Simulation summary

Within DFT-LDA, neutral Pd on the Bi site in Pd9ZnBi2 (P4/mmm) (24-atom host supercell) is found to have an electronic DOS in a window of about ±0.4 eV centered on the Fermi energy of 0.813 states/eV per atom.

Within SCAN+rVV10, chalcopyrite copper gallium sulfide is found to have a calculated largest gap near EF of 1.159 eV and a calculated occupied-unoccupied gap of 1.159 eV. In the lab, it shows a band gap of 2.5 eV (77 K, direct, A transition, E parallel c, wavelength derivative reflectivity).

Within HSE, V4CrMn(110) surface (P4/mmm) (8.1 Å thick film) is found to have an electronic DOS in a window of about ±0.2 eV centered on the Fermi energy of 0.690 states/eV per atom.

Within DFT-LDA, Ti3AlN (Cmcm) is found to have an electronic DOS in a window of about ±0.4 eV centered on the Fermi energy of 0.683 states/eV per atom.

Within r²SCAN+D3(BJ), Sc2GaSn3 (I41/amd) is found to have an E_f of -0.54 eV/atom.

Li3Ag2O4 (C2/m) was studied in GGA-PBEsol, where its ρ equals 5.074 g/cm^3, its average nearest-neighbor distance equals 1.958 Å, its lattice parameter a equals 10.39 Å, its b-axis length equals 3.008 Å, its c equals 7.267 Å and its ∠(a, c) of the conventional cell equals 120.0 degrees.

Within GGA-PBEsol, W substituting for Mo in V3Mo (Fm-3m) (1 in 8) is found to have an electronic DOS in a window of about ±0.4 eV centered on the Fermi energy of 1.356 states/eV per atom.

A neutral vacant Hg site (site 2 of 4) in CdHg4Zn3S8 (P3m1) (48-atom host supercell) was studied in HSE (remark: doubtful), where its calculated largest gap near EF equals 0.856 eV and its total spin magnetic moment of the cell equals 0.000 μB.

Cd substituting for Ag in Ag2GaAl4 (R-3m) (1 in 8) was studied in GGA-PBEsol, where its electronic DOS in a window of about ±0.4 eV centered on the Fermi energy equals 0.324 states/eV per atom.

Within HSE, RhPtGe2(010) surface (Pmn21) (16.6 Å thick film) is found to have a calculated energy gap of 0.00 eV.

Au on the Pd site (site 1 of 3) in Ba4Pd3Cu (Pmm2) (sublattice concentration 1/12) was studied in r²SCAN+rVV10, where its electronic DOS in a window of about ±0.4 eV centered on the Fermi energy equals 0.486 states/eV per atom.

Within DD-RSH-CAM, a neutral vacant In site (site 4 of 8) in In8Te3Se4S (P3m1) (48-atom host supercell) is found to have a maximum local spin moment of 0.105 μB.

HfBi2Sb (Cmc21) was studied in PET-OMat-S (machine-learned potential), where its E_f equals -0.09 eV/atom.

Within GGA-PBEsol, a neutral vacant Ca site in Ca2Au3Zn6 (P31m) (33-atom host supercell) is found to have an electronic DOS in a window of about ±0.4 eV centered on the Fermi energy of 0.409 states/eV per atom.

The (001) surface of Mn2Fe5 (P-1) (12.3 Å film) was studied in r²SCAN (remark: doubtful), where its degree of spin polarisation around EF equals -52.77 %.

Within GGA-PBEsol, Pu3Ga(111) surface (Pm-3m) (7.7 Å thick film) (remark: not the ground state; doubtful: differences from other cells or methods may come from unequal k-meshes, smearings or other settings) is found to have a maximum local spin moment of 5.162 μB.

TaW3Nb (Fmm2) was studied in PET-MAD-S 1.6 (machine-learned potential), where its K0 equals 191 GPa.

A neutral vacant Rb site in RbAgF2 (R-3m) (28-atom host supercell) was studied in r²SCAN, where its average outward displacement of the defect's nearest neighbors equals 0.943 Å and its largest atomic shift in the host crystal equals 1.040 Å.

Within r²SCAN, Ag2In3Sn3 (C222) (remark: doubtful: the k-mesh, or the interpolation on it, may be too coarse) is found to have a lattice parameter a of 6.451 Å, a b-axis length of 8.984 Å and a c of 6.654 Å.

Pb7S3Se3Te (P1) was studied in r²SCAN+rVV10, where its calculated largest gap near EF equals 0.682 eV and its calculated occupied-unoccupied gap equals 0.682 eV.

Neutral Sn on the Si site in SnGeSi2O8 (P-4) (24-atom cell, chemical potentials of the pure elements) was studied in SevenNet-l3i5+D3(BJ) (machine-learned potential), where its formation energy E_f equals 4.68 eV.

Within MACE-MPA-0 (machine-learned potential), In4GaAs4Sb (I-4m2) is found to have an E_f of -0.22 eV/atom.

Within HISS, Nb on the Al site (4-fold site) in brownmillerite-type dicalcium aluminate (sublattice concentration 1/8) is found to have a calculated largest gap near EF of 3.007 eV and a calculated occupied-unoccupied gap of 2.972 eV.

Within DFT-LDA, PtNi3 (R-3m) is found to have a net spin moment of 0.56 μB per atom. Experimentally, Ni0.75Pt0.25 (alloy) has a saturation moment per atom of 0.44 μB.